When BiFeGa2O6 (space group R3) is calculated with HSE06 (remark: not the ground state), the ρ_calc is 7.531 g cm⁻³, the average nearest-neighbor distance is 1.984 angstrom, the cell parameter a is 5.271 angstrom, the unit-cell edge length c is 13.76 angstrom and the average of the 6 shortest interatomic distances from the Ga site is 2.012 angstrom.
When Al6PSb5 (space group Pmmm) (P = 4.5 GPa) is calculated with r²SCAN, the density of states N(E) averaged over approximately E_F ± 0.4 eV is 0.428 states/eV per atom.